## a-InGaZnO₄, H atom (of a hydroxyl; nearest O at 0.972 and 2.49 Å; its O has Zn at 2.09 Å (which has 5 O), In at 2.18 Å (6 O), Zn at 2.28 Å (4 O)) at interstitial H (charge -1; as a hydroxyl; nearest metals Zn at 2.6 Å, Zn at 2.7 Å, In at 2.7 Å, Ga at 3.1 Å and Ga at 3.3 Å)
HSE06 on r2SCAN geometries results
remark: such values missed their lab check, which had only other elements; a learned potential made the glass; metals trap two of the electrons, and in HSE06 such forms are almost never as stable as charge +1; includes a lasting rearrangement of the glass
NQCC C_Q for ²H: 0.285 MHz
EFG asymmetry parameter η: 0.03

## amorphous In-Ga-Zn oxide (In:Ga:Zn = 5:1:6), H atom (of a hydroxyl; nearest O at 0.973 and 2.14 Å; its O has In at 2.15 Å (which has 5 O), In at 2.20 Å (6 O), Zn at 2.27 Å (5 O)) at interstitial H (charge +1; as a hydroxyl; nearest metals Zn at 2.3 Å, In at 2.4 Å, In at 2.5 Å, Zn at 2.6 Å and In at 3.0 Å)
HSE06 on r2SCAN geometries results
remark: such values missed their lab check, which had only other elements; a learned potential made the glass
NQCC C_Q for ²H: 0.273 MHz
EFG asymmetry parameter η: 0.02

## In-Ga-Zn oxide (amorphous, 1:2:1 metal atomic ratio), H atom (of a hydroxyl; nearest O at 0.970 and 2.34 Å; its O has Ga at 2.05 Å (which has 4 O), Zn at 2.07 Å (4 O), In at 2.28 Å (5 O)) at interstitial H (charge -1; as a hydroxyl; nearest metals Ga at 2.3 Å, Zn at 2.3 Å, In at 2.6 Å, Ga at 2.8 Å and Ga at 3.0 Å)
LAK on r2SCAN geometries results
remark: such values missed their lab check, which had only other elements; a learned potential made the glass; it may ionize in a larger cell; metals trap two of the electrons, and in HSE06 such forms are almost never as stable as charge +1
NQCC C_Q for ²H: 0.289 MHz
EFG asymmetry parameter η: 0.04

## In-Ga-Zn oxide (amorphous, 1:3:2 metal atomic ratio), H atom (neighbours Ga at 1.56 Å (which has 3 O), Zn at 1.91 Å (3 O); nearest O at 2.53 and 2.68 Å) at an O vacancy holding one H (charge +1; as H on metal; the missing O was bonded to 1 In, 1 Ga and 2 Zn; nearest metals Ga at 1.7 Å, Zn at 2.1 Å, Zn at 2.3 Å, In at 2.8 Å and Ga at 3.5 Å)
DFT-r2SCAN results
remark: such values missed their lab check, which had only other elements; a learned potential made the glass
NQCC C_Q for ²H: 0.086 MHz
EFG asymmetry parameter η: 0.12

## amorphous In-Ga-Zn oxide (In:Ga:Zn = 3:1:2), H atom (of a hydroxyl; nearest O at 0.998 and 1.67 Å; its O has Zn at 1.97 Å (which has 5 O), In at 2.31 Å (5 O), In at 2.34 Å (5 O)) at interstitial H (charge +1; as a hydroxyl; nearest metals Zn at 2.3 Å, Zn at 2.3 Å, In at 2.6 Å, In at 2.9 Å and In at 3.0 Å)
LAK on r2SCAN geometries results
remark: such values missed their lab check, which had only other elements; a learned potential made the glass
NQCC C_Q for ²H: 0.197 MHz
EFG asymmetry parameter η: 0.09

## amorphous ternary oxide containing indium and gallium in a mole ratio of 3 to 1, H atom (of a hydroxyl; nearest O at 1.003 and 1.68 Å; its O has In at 2.13 Å (which has 6 O), In at 2.27 Å (6 O), In at 2.30 Å (6 O)) at interstitial H (charge +1; as a hydroxyl; nearest metals In at 2.5 Å, In at 2.7 Å, In at 2.7 Å, In at 2.9 Å and In at 3.0 Å)
LAK on r2SCAN geometries results
remark: such values missed their lab check, which had only other elements; a learned potential made the glass; includes a lasting rearrangement of the glass
NQCC C_Q for ²H: 0.185 MHz
EFG asymmetry parameter η: 0.05

## In-Ga-Zn oxide (amorphous, 2:1:1 metal atomic ratio), H atom (of a hydroxyl; nearest O at 0.979 and 1.97 Å; its O has Ga at 1.93 Å (which has 5 O), In at 2.08 Å (6 O)) at interstitial H (charge -1; as a hydroxyl; nearest metals Ga at 2.4 Å, In at 2.7 Å, In at 2.9 Å, Zn at 2.9 Å and In at 3.1 Å)
HSE06 on r2SCAN geometries results
remark: such values missed their lab check, which had only other elements; a learned potential made the glass; the structure isn't a minimum in HSE06; it may ionize in a larger cell; metals trap two of the electrons, and in HSE06 such forms are almost never as stable as charge +1; includes a lasting rearrangement of the glass
NQCC C_Q for ²H: 0.252 MHz
EFG asymmetry parameter η: 0.10

## In-Ga-Zn oxide (amorphous, 1:1:4 metal atomic ratio), H atom (neighbours In at 1.80 Å (which has 4 O), Zn at 1.95 Å (4 O); nearest O at 2.60 and 2.67 Å) at an O vacancy holding one H (charge +1; as H on metal; the missing O was bonded to 1 In, 1 Ga and 1 Zn; nearest metals In at 1.8 Å, Zn at 2.5 Å, Ga at 2.6 Å, In at 3.2 Å and Zn at 3.4 Å)
HSE06 on r2SCAN geometries results
remark: such values missed their lab check, which had only other elements; a learned potential made the glass
NQCC C_Q for ²H: 0.049 MHz
EFG asymmetry parameter η: 0.34